{"formula": "pristine iridium (111) substrate", "case": "N atom (bonded to H and 2 C, and to Ir of the surface) of intact adsorbed pyrrole, adsorbed at an areal density of 0.98/nm²", "xc": "PBEsol ΔSCF on r²SCAN+rVV10 geometries", "remark": "not checked against measurements", "core-level N 1s binding-energy shift (relative to N bonded to H and 2 C in gaseous pyrrole, after adding the adsorbate-free surface's work function) [eV]": -0.22}
{"formula": "RhH(PF₃)₄/purge/SiH₃N(CH₃)₂/purge sequence for thermal RhSi ALD on MnP-structured RhSi(011) with Si termination (cell axes b < a < c)", "case": "doses: 10 Pa for 2 s then 100 Pa for 10 s, with 5 s purges", "xc": "a mean-field microkinetic model on optB88-vdW//rev-vdW-DF2 (worse than guessing on published processes)", "remark": "this model missed its lab check; growth from the precursor alone may be false; saturation is unsure, as dense layers rebuild the surface; no growth of RhSi, with solid SiC favoured; that may be false, as this functional puts deposition too far uphill", "net Rh gain per ALD cycle at a substrate temperature of 100 °C [atoms/nm²]": 0.00, "net Si gain per ALD cycle at a substrate temperature of 100 °C [atoms/nm²]": 0.00}
{"formula": "molybdenum disilicide", "sg": "I4/mmm", "case": "zinc diffusing by the vacancy mechanism, replacing silicon, with a silicon-site vacancy as its partner", "xc": "DFT-r2SCAN", "remark": "not checked against measurements; may not be converged with the cell's size", "binding energy of the solute–vacancy pair (positive values mean binding) [eV]": -0.50}
{"formula": "clean (110) surface of molybdenum", "case": "reaction InMe3 → InCH3* + CH3* + CH3* (in which further bonds part too; InMe3 = trimethylindium), in-plane cell area 1.12 nm², pressure of the gas 10 Pa", "xc": "transition-state theory on optB88-vdW//r²SCAN+rVV10", "remark": "r2SCAN+rVV10 missed its lab check on sticking probabilities; an upper limit; no saddle was found", "log10 of the reactive sticking coefficient at 250 °C": 0.0}
{"formula": "GaN(0001), with OH on three in four of the top Ga atoms and H2O on the rest, after adsorbing 5.7 HF per nm²", "case": "reaction HF(g) → HF(surface, split or whole), 1.05 nm² cell", "xc": "RPBE//r²SCAN+rVV10", "remark": "not checked against measurements; a rebuilt layer, which a real surface needn't reach; the polar slab has an unscreened field; the starting surface has a lower form", "average reaction energy from zero to this coverage [eV]": -0.58, "mean energy change of the reaction on going from 3.8 nm⁻² to this coverage [eV]": -0.45}
{"formula": "initially bare α-Al₂O₃(0001) with 7.3 × 10¹⁴ O atoms/cm² each replaced by 2 F", "case": "cell area 1.37 nm²", "xc": "r²SCAN+rVV10", "remark": "a rebuilt layer, which a real surface needn't reach", "ΔV_vac relative to the unmodified surface, referenced to the bulk-like potential in the slab interior [eV]": 2.69}
{"formula": "amorphous InGaZnO4 of low density (4.75 g/cm³)", "case": "Ga atom (bonded to 4 O; 3.64 Å from the defect) at an O vacancy holding two H (charge +2; as one H on metal and a hydroxyl; the missing O was bonded to 2 In and 1 Zn; nearest metals In at 2.0 Å, Zn at 2.5 Å, Zn at 2.8 Å, Zn at 3.7 Å and Ga at 4.0 Å)", "xc": "LAK on r²SCAN geometries", "remark": "such values missed their lab check; a learned potential made the glass; includes a lasting rearrangement of the glass", "nuclear quadrupole coupling constant C_Q of ⁷¹Ga [MHz]": -11.6}
{"formula": "the gas-phase dissociation TaF3(NH2) → TaF2(NH2) + F", "xc": "ωB97M-V//ωB97X-D3(BJ)", "remark": "not checked against measurements", "BDE at 0 K [eV]": 5.73}
{"formula": "bixbyite indium(III) oxide", "sg": "Ia3̄", "case": "oxygen-site chlorine, charge +1, atom: O with 4 In at 2.08 to 2.24 Å, 4.3 Å from the defect", "xc": "DFT-r2SCAN", "ground-state Bader charge of O [e]": -1.27, "shift in the QTAIM atomic charge of O from its value in the defect-free crystal [e]": 0.02}
{"formula": "Ge-Ge bond cleavage by F⁻ in the germanium cluster model GeH₂F-GeH₃ in water", "case": "microsolvated by 3 additional H2O, c(etchant) = 1 mol/L, direct path without an adduct", "xc": "LC-ωPBE-D3(BJ)/SMD//B3LYP-D4", "remark": "this method missed its lab check; ωB97M-V's barriers for Ge and SiGe are far above those from measured etch rates", "maximum Gibbs energy rise from the reactants or any minimum to a later transition state at 25 °C [kJ/mol]": 145.5, "log10 of the Eyring rate constant per bond (s⁻¹) at 25 °C and 1 M etchant": -12.7}
{"formula": "hydroxylated m-HfO₂(1̄11) slab with 2.3 singly coordinated and 2.3 bridge-bonded OH groups per nm² of surface", "case": "C atom (bonded to H and 2 C; one of 2 alike) of intact adsorbed thiophene, adsorbed at an areal density of 0.76/nm²", "xc": "r²SCAN on r²SCAN+rVV10 geometries", "Bader charge on C in the ground state [e]": 0.01, "Bader charge on core-ionised C, counting the hole's positive charge [e]": -1.20, "Bader electrons gained by the adsorbate upon core-hole creation (overestimates the charge transfer)": 0.12, "range of initial-state C 1s core-level shifts among like atoms (max − min) [eV]": 0.06}
{"formula": "β-phase Si₃N₄ (0001) surface functionalized with OH at 6.0 groups/nm² and NH at 6.0 groups/nm²", "case": "etch step (*N)2(*NH)Si(OH) + HCl(g) → (*N)(*NH)SiCl(OH) + *NH (HCl breaking the Si-N back bond (to *N)), in-plane cell area of 1.50 nm²", "xc": "rev-vdW-DF2//r²SCAN+rVV10", "remark": "not checked against measurements; the surface is metastable, as it has a lower form", "reactant adsorption energy (negative if bound) [eV]": -0.33, "relative energy of the product (separated reactants = 0) [eV]": 0.46}
{"formula": "amorphous SiBCN with 8% H (modelled as Si28B24N54C8H10)", "case": "reaction B-C + H2 → B-H + H-C of one molecule with one B-C bond, at one 1.42 Å bond picked for a low product, with the attacked B bonded to 1 N and 1 C, and the leaving C to 1 B and 2 Si at angles of 117° and 125° to the bond", "xc": "r²SCAN on r²SCAN+rVV10 geometries", "remark": "barely checked against measurements; the glass is a bond-switching model; other bonds change too; this glass's gap and easiest reactions may be those of defects; probably about 0.2 eV too low, to judge by coupled cluster on molecules; the attacked bond doesn't fully break", "ΔE‡ (relative to the separated gas molecule and glass) [eV]": 1.34, "activation energy relative to the molecule's lowest-energy state next to the bond [eV]": 1.42}
{"formula": "the gas-phase dissociative ionization e⁻ + Mo(NtBu)2F2 → Mo(NtBu)2F + F⁺ + 2 e⁻", "xc": "B2GP-PLYP-D3(BJ)//ωB97X-D3(BJ)", "remark": "not checked against measurements", "thermodynamic threshold energy at 0 K [eV]": 23.06}
{"formula": "capture of a free electron by vapor-phase SiCl₂(CO) with dissociation to SiCl₂⁻ + CO", "xc": "r²SCAN-D4//ωB97X-D3(BJ)", "remark": "not checked against measurements", "thermodynamic threshold energy at 0 K [eV]": -1.27}
{"formula": "gaseous Ni(allyl)2", "case": "name: bis(allyl)nickel", "xc": "PBE0-D3(BJ)//ωB97X-D3(BJ)", "remark": "not checked against measurements", "vertical ionization potential [eV]": 7.24, "adiabatic EA [eV]": 0.01, "anion vertical detachment energy [eV]": 1.07}
{"formula": "isolated neutral H–Os atom pair", "case": "lowest-energy state found, zero impact parameter, as a function of c.m. collision energy", "xc": "scalar-relativistic MP2", "remark": "not checked against measurements; lacks spin-orbit coupling, which matters here", "turning-point distance for a collision energy of 1 eV [angstrom]": 1.138, "turning-point distance for a collision energy of 3 eV [angstrom]": 1.070, "turning-point distance for a collision energy of 10 eV [angstrom]": 0.930, "turning-point distance for a collision energy of 30 eV [angstrom]": 0.752, "turning-point distance for a collision energy of 100 eV [angstrom]": 0.544}
{"formula": "CH₂CH₂CHC* dissociation to CHCH₂CHC* + H* at the (0001) surface of ruthenium", "xc": "r²SCAN+rVV10//rev-vdW-DF2", "remark": "the same calculation in rev-vdW-DF2 missed its lab check", "forward activation barrier from the adsorbed reactant [eV]": 0.36}
{"formula": "antipolar orthorhombic Hf₀.₅Zr₀.₅O₂ (space group Pbca) in which gadolinium and silicon substitute for 6.25% and 3.12% of the cations, respectively, and 1.56% of the oxygen sites are left empty to compensate", "case": "zero pressure, one Zr₁₅Hf₁₄Gd₂SiO₆₃ SQS", "xc": "HSE06 on r²SCAN+rVV10 geometries", "remark": "not checked against measurements; 4f levels left out", "theoretical bandgap energy (counting any defect levels) [eV]": 5.48}
{"formula": "titanium disilicide", "sg": "Fddd", "case": "N trapped at a vacancy of Ti", "xc": "PBEsol on rescaled r²SCAN geometries", "remark": "not checked against measurements", "log10 of the vacancy concentration per host atom required to trap 50% of the N at 100 °C": -8.9, "log10 of the vacancy concentration per host atom required to trap 50% of the N at 400 °C": -5.3, "log10 of the vacancy concentration per host atom required to trap 50% of the N at 800 °C": -3.6}
{"formula": "otherwise H-covered 4H-SiC(11-20)", "case": "band of the umbrella of SiH3 bonded to C (mixed with the bend of SiH bonded to three C; one mode per cell) at the reacting site after the step SiH4(g) → SiH3* + H* (at two bonded surface atoms (bare Si and bare C)), 1.1 nm² cell", "xc": "r²SCAN+rVV10", "remark": "not checked against measurements; the product may have lower forms", "IR intensity per cell with the field normal to the surface [km/mol]": 41}
{"formula": "gaseous Ag(PF3)⁻", "case": "singlet, anion of: (trifluorophosphine)silver", "xc": "ωB97X-D3(BJ)", "zero-point energy [eV]": 0.230, "smallest harmonic wavenumber [cm-1]": 43, "largest harmonic wavenumber [cm-1]": 826}
{"formula": "elementary step Mo(NH₂)F₅* → Mo(NH₂)F₄* + F* on β-Mo₂N(001) (Mo/N termination)", "xc": "harmonic transition-state theory on r²SCAN+rVV10//rev-vdW-DF2", "remark": "the same calculation in rev-vdW-DF2 missed its lab check on barriers; may include the slab's own magnetism", "log10 of the forward rate constant in s⁻¹ at 200 °C": 7.6, "log10 of the forward rate constant in s⁻¹ at 300 °C": 8.4, "log10 of the forward rate constant in s⁻¹ at 400 °C": 9.0, "log10 of the site-normalized backward rate constant in s⁻¹ at unit coverages, 300 °C": -11.0}
{"formula": "an isolated pair of neutral K and Ag atoms", "case": "lowest electronic state found, the interaction energy over the bare nuclei's repulsion", "xc": "scalar-relativistic r²SCAN", "remark": "not checked against measurements", "interatomic screening function at 2 Å separation": 0.000191, "interatomic screening function at 2.2 Å separation": -3.6e-05, "interatomic screening function at 2.4 Å separation": -0.000181}